First-principles data

Compound	Space group	System	Theory	Remark	Result
zinc-blende SiGe	F-43m	Pd on Si's site, an ordered alloy, net spin 0 μB at charge 0 and 1 μB at charge -1	DFT-r2SCAN	the same atoms are lower as another defect; the spin is unsure; the carrier changes its orbital on the way; from an extrapolated curve; such barriers missed their lab check, and real ones can be far lower	classical hole-capture energy barrier from the crossing of the configuration-coordinate curves, initial charge -1 0.76 eV
diamond cubic Si	-	interstitial niobium atom (Nb_i), overall spin moment 2 μB when the defect charge is +1, 1 μB when it is 0	DFT-r2SCAN	from an extrapolated curve; such barriers missed their lab check, and real ones can be far lower	classical electron capture barrier at charge +1 from the configuration coordinate diagram 0.62 eV; classical hole-capture energy barrier from the crossing of the configuration-coordinate curves, initial charge 0 0.28 eV
beta-Si3N4	-	nitrogen-on-silicon antisite defect (NSi), overall spin moment 1 μB when the defect charge is +2, 0 μB when it is +1	DD-r2SCAN	a lower electronic state was found; one vibration describes it poorly; such barriers missed their lab check, and real ones can be far lower	classical hole-capture energy barrier from the crossing of the configuration-coordinate curves, initial charge +1 0.38 eV
m-HfO2	-	boron dopant on a hafnium site (BHf), overall spin moment 2 μB when the defect charge is +1, 1 μB when it is 0	DD-r2SCAN	it has rearranged away from the named sites; the same atoms are lower as another defect; the host also self-traps holes; from an extrapolated curve; such barriers missed their lab check, and real ones can be far lower	classical hole-capture energy barrier from the crossing of the configuration-coordinate curves, initial charge 0 0.02 eV; Marcus barrier for hole capture in charge state 0 0.03 eV
α-quartz SiO2	P3221	interstitial H next to interstitial H, net spin 1 μB at charge -1 and 0 μB at charge -2	DD-r2SCAN	one charge is never the lowest (negative U); the pair isn't bound at some charges; one vibration describes it poorly; such barriers missed their lab check, and real ones can be far lower	classical electron capture barrier at charge -1 from the configuration coordinate diagram 0.01 eV; Marcus-theory energy barrier to electron capture, initial charge -1 0.00 eV; Marcus barrier for hole capture in charge state -2 2.24 eV
β-Ga2O3	-	arsenic dopant on an oxygen site (AsO), 4-fold Ga-coordinated O site, mean distance 2.01 Å, total magnetic moment 0 μB for q = +5 and 1 μB for q = +4	DFT-r2SCAN	it has rearranged away from the named sites; the same atoms are lower as another defect; one charge is never the lowest (negative U); an unsure charge correction; from an extrapolated curve; such barriers missed their lab check, and real ones can be far lower	classical electron capture barrier at charge +5 from the configuration coordinate diagram 0.00 eV; Marcus-theory energy barrier to electron capture, initial charge +5 0.00 eV
α-Al2O3	R-3c, No. 167	oxygen vacancy (VO), overall spin moment 0 μB when the defect charge is 0, 1 μB when it is -1	HISS	one charge is never the lowest (negative U); such barriers missed their lab check, and real ones can be far lower	classical electron capture barrier at charge 0 from the configuration coordinate diagram 0.18 eV
wurtzite GaN	P63mc, No. 186	tungsten dopant on a gallium site (WGa), overall spin moment 0 μB when the defect charge is +3, 1 μB when it is +2	DD-r2SCAN	from an extrapolated curve; such barriers missed their lab check, and real ones can be far lower	classical electron capture barrier at charge +3 from the configuration coordinate diagram 0.83 eV
wurtzite AlN	P63mc	C on N's site, net spin 2 μB at charge +1 and 1 μB at charge 0	DD-r2SCAN	from an extrapolated curve; such barriers missed their lab check, and real ones can be far lower	classical hole-capture energy barrier from the crossing of the configuration-coordinate curves, initial charge 0 0.06 eV
InGaZnO4	P2/m	vacancy of Ga next to a vacancy of O, with its cations ordered, on the O site with 2 Ga + 2 Zn neighbours at a mean 1.99 Å, net spin 2 μB at charge +1 and 1 μB at charge 0	DD-r2SCAN	one charge is never the lowest (negative U); from an extrapolated curve; such barriers missed their lab check, and real ones can be far lower	classical electron capture barrier at charge +1 from the configuration coordinate diagram 0.28 eV; classical hole-capture energy barrier from the crossing of the configuration-coordinate curves, initial charge 0 0.08 eV
4H-SiC	-	interstitial silver atom (Ag_i), M_tot = 1 μ_B at q = +2, M_tot = 0 μ_B at q = +1, metastable state at q = +1	HISS	from an extrapolated curve; such barriers missed their lab check, and real ones can be far lower	classical hole-capture energy barrier from the crossing of the configuration-coordinate curves, initial charge +1 0.19 eV
cubic diamond (C)	-	substitutional hafnium (HfC), overall spin moment 1 μB when the defect charge is +1, 0 μB when it is 0	DFT-r2SCAN	the carrier changes its orbital on the way; from an extrapolated curve; such barriers missed their lab check, and real ones can be far lower	classical hole-capture energy barrier from the crossing of the configuration-coordinate curves, initial charge 0 0.01 eV
monoclinic ZrO2	P21/c	Te on O's site, on the O site with 4 Zr neighbours at a mean 2.21 Å, net spin 0 μB at charge +4 and 1 μB at charge +3	DFT-r2SCAN	it has rearranged away from the named sites; one charge is never the lowest (negative U); from an extrapolated curve; such barriers missed their lab check, and real ones can be far lower	classical electron capture barrier at charge +4 from the configuration coordinate diagram 0.15 eV